Calculated properties

hydrogenated a-SiCN containing 21 atom % H (Si<sub>46</sub>N<sub>32</sub>C<sub>26</sub>H<sub>28</sub> supercell), one CH4 molecule, at the diffusion bottleneck of one model cell, within a ring of 11 silicon, 5 carbon and 6 nitrogen atoms, centred 1.82 Å from the nearest atom of the undistorted glass, with a closest contact of 1.73 Å between H and H by r²SCAN on r²SCAN+rVV10 geometries (remark: not checked against measurements; the glass is a bond-switching model; for the intact gas, which may also react with the glass; counted from a lower form of the glass) => overall diffusion barrier along the optimal minimum-energy path (MEP) through the glass, referenced to the lowest-energy site 1.30 eV
the aqueous conversion of [Ti(NO2)(OH)3(H2O)] (distorted octahedral, singlet, ligand bound by 2 O) to [Ti(NO2)(OH)3(H2O)2] (octahedral, singlet, ligand bound by 1 O), balanced by liquid water; ligand, in any protonation state: nitrite by LC-ωPBE-D3(BJ)/SMD//B3LYP-D4 with no outer waters (remark: not checked against measurements) => ΔG° at 25 °C 16.9 kJ/mol
Si(110) slab with H atoms on the remaining surface sites, band of the Si-H stretch of SiH bonded to three Si (3 modes per cell) at the reacting site after the step AsH3(g) → AsH2* + H* (at two bonded surface atoms (bare Si and bare Si)), in-plane cell area of 1.3 nm² by rev-vdW-DF2 (remark: the product may have lower forms) => avg. bond length (stretching bonds) 1.506 angstrom
an isolated pair of neutral Co and Zn atoms, lowest electronic state found, positive if the Zn end is positive by scalar-relativistic r²SCAN => electric dipole moment at an internuclear distance of 0.6 Å -1.10 D, electric dipole moment at an internuclear distance of 0.7 Å -1.69 D, electric dipole moment at an internuclear distance of 0.8 Å -1.27 D, electric dipole moment at an internuclear distance of 0.9 Å -1.13 D, electric dipole moment at an internuclear distance of 1 Å -0.82 D, electric dipole moment at an internuclear distance of 1.1 Å -0.77 D
bare Mo(110), tetrakis(dimethylamido)hafnium adsorbed on a full inhibitor layer of acetic acid (bound by AcOH → C2H3O* + O* + ½ H2; 3.9 per nm²), 1.54 nm² cell by optB88-vdW//r²SCAN+rVV10 (remark: not checked against measurements) => molecular E<sub>ads</sub>, negative for exothermic adsorption -1.08 eV
clean (0001) face of Al<sub>2</sub>O<sub>3</sub> in the alpha phase, surface Al atom (bonded to H and 3 O; 0.6 Å above the adsorbate-free surface's top heavy atom) beside reacted trisilylamine (split into H8NSi3 (on Al and O) and H (on Al)), coverage 0.73 × 10¹⁴ cm⁻² by r²SCAN ΔSCF on r²SCAN+rVV10 geometries (remark: its lab check passed, but had no case like this; its calibration, in a metal, may not carry over; other products may be lower) => Al 2p3/2 BE (vs. E<sub>vac</sub> of the adsorbate-free surface, one-point calibration to experiment) 77.63 eV
low quartz (silicon(IV) oxide), defect pair of a Ge atom occupying a Si lattice site and a C atom occupying an O lattice site, q = -1, point group C1 by DFT (r2SCAN) => d(C–Si) at the defect 1.767 angstrom, total spin moment m<sub>spin</sub> 1 μB
decomposition step of surface-bound cyclic CH<sub>2</sub>CH<sub>2</sub>CH<sub>2</sub>CHCH to cyclic CH<sub>2</sub>CH<sub>2</sub>CHCHCH plus adsorbed H on Ir(111) by harmonic transition-state theory on rev-vdW-DF2 (remark: this method missed its lab check on barriers) => log10 k<sub>fwd</sub> (s⁻¹) at 200 °C 9.0, log10 k<sub>fwd</sub> (s⁻¹) at 300 °C 9.8, log10 k<sub>fwd</sub> (s⁻¹) at 400 °C 10.4, log10 of the backward rate constant in site⁻¹ s⁻¹ at 300 °C and unit coverages 6.7, log10 of the fraction of gas-phase collisions with the surface that lead to reaction at 300 °C 0.0
gas-phase abstraction Rh(acac)3 + OH → Rh(CH3C(O)CHC(CH2)O)(acac)2 + H2O, acac: acetylacetonate by r²SCAN-D4//ωB97X-D3(BJ) (remark: the same calculation in ωB97M-V missed its lab check on activation energies) => doublet TS enthalpy relative to isolated reactants (T = 298 K) -38.9 kJ/mol
one Ru atom on free-standing pristine monolayer h-BN, at 2% biaxial tension by HSE06+rVV10 on r²SCAN+rVV10 geometries (remark: the same calculation in r2SCAN+rVV10 missed its lab check) => E<sub>sheet</sub> + E<sub>free</sub> atom − E<sub>sheet</sub>+atom at the most stable site 0.98 eV, transition-state energy for penetration relative to the free atom 4.71 eV
splitting of adsorbed PF into fluorine and phosphorus adatoms on the ruthenium/silicon-terminated (110) face of RuSi with the CsCl crystal structure by harmonic transition-state theory on rev-vdW-DF2 (remark: this method missed its lab check on barriers) => log10 k<sub>fwd</sub> (s⁻¹) at 200 °C 9.4, log10 k<sub>fwd</sub> (s⁻¹) at 300 °C 10.0, log10 k<sub>fwd</sub> (s⁻¹) at 400 °C 10.4, log10 of the backward rate constant in site⁻¹ s⁻¹ at 300 °C and unit coverages 5.7
elementary step CHOH* + * → COH* + H* on NiSi<sub>2</sub>(111) with Si termination by r²SCAN+rVV10//rev-vdW-DF2 (remark: not checked against measurements) => reaction energy for separately adsorbed reactants and products 0.72 eV
wurtzite AlN with 8.33% Ca and 8.33% Ge on the cation sublattice, zero pressure, one Al<sub>40</sub>Ca<sub>4</sub>Ge<sub>4</sub>N<sub>48</sub> SQS by r²SCAN+rVV10 => mean net Bader charge of Al 2.50 e, mean net Bader charge of Ca 1.42 e, mean net Bader charge of Ge 2.05 e, mean net Bader charge of N -2.37 e
Cu (111), bare, reaction Hf(OtBu)4 → C16H35HfO4* + H* (by C-H scission; Hf(OtBu)4 = tetrakis(tert-butoxo)hafnium) at a full inhibitor layer of acetylacetone (enol) (bound by Hacac → C5H7O2* + ½ H2; 2.7 per nm²), A = 1.48 nm², P = 10 Pa by transition-state theory on optB88-vdW//r²SCAN+rVV10 (remark: not checked against measurements; assumes that the H is carried off; the inhibitors move aside, over an unknown barrier; with estimated vibrations) => log10 of the net rate per site in s⁻¹ at 150 °C, ignoring competing reactions -10.8, log10 of the net rate per site in s⁻¹ at 250 °C, ignoring competing reactions -9.8, log10 of the net rate per site in s⁻¹ at 350 °C, ignoring competing reactions -9.1
the transition state of the gas-phase abstraction WBr5 + CH3 → WBr4 + CH3Br, triplet path by ωB97X-D3(BJ) => imaginary frequency ν‡ (absolute value) 258 1/cm, Hirshfeld charge of the first reactant fragment -0.03 e, net spin population (α − β) on the first reactant moiety 1.18
Ru(0001) under a methylated silica monolayer that faces it with 4 metal-bound oxygens per Si8O12 cell, low-k dielectric model by RPBE+D4 (remark: not checked against measurements; an idealized interface; its dispersion energy is unsure) => energy gained as the hydroxylated monolayer bonds to the metal and releases H2 (positive if favorable) 0.620 J/m²